According to GGA-PBEsol, the band of the bend of OH bonded to Si (mixed with the Si-O stretch of OH bonded to Si; motion of the slab's own bonds; the lower in wavenumber of 2 such; 5 modes per cell) at the reacting site before the step O-H* + HfCl4 → O-HfCl3* + HCl on amorphous SiO2 with 4.1 OH per nm² (1.5 nm² cell) (remark: not checked against measurements; one small patch, and a learned potential made the glass; rough, from few k-points) has an infrared intensity (per cell, summed over both in-plane directions) of 1400 km/mol.